Calculated properties

Compound	System	Method	Remark	Result
fluorine-covered α-cristobalite SiO2(101) at 4.9 F atoms/nm²	etch step (*O)SiF3 + ClF3(g) → *OClF2 + SiF4(g) (ClF3 breaking the last Si-O back bond; once the site has reacted with 2 HF), supercell cross-section 1.63 nm²	HSE06-D3(BJ)//r²SCAN+rVV10	other bonds change too	calculated gap of the thin slab with its surface states (after the step, with any gaseous product gone) 5.35 eV; highest occupied level of the slab (after the step, with any gaseous product gone, relative to vacuum) -10.02 eV; lowest unoccupied level of the slab (after the step, with any gaseous product gone, relative to vacuum) -4.67 eV
OH/NH-terminated β-Si3N4(0001) (6.0 OH/nm², 6.0 NH/nm²)	etch step (*N)Si(OH)3 + H2O(g) → *NH + Si(OH)4(g) (H2O breaking the last Si-N back bond; once the site has reacted with 2 H2O), supercell cross-section 1.50 nm²	HSE06-D3(BJ)//r²SCAN+rVV10	one edge is a state of the slab's back; the reference surface relaxed to a lower form; the surface is metastable, as it has a lower form	calculated gap of the thin slab with its surface states (before the step) 5.03 eV; highest occupied level of the slab (before the step, relative to vacuum) -7.11 eV; lowest unoccupied level of the slab (before the step, relative to vacuum) -2.09 eV; calculated gap of the thin slab with its surface states (at the transition state) 5.03 eV; calculated gap of the thin slab with its surface states (after the step, with any gaseous product gone) 5.02 eV; highest occupied level of the slab (after the step, with any gaseous product gone, relative to vacuum) -7.07 eV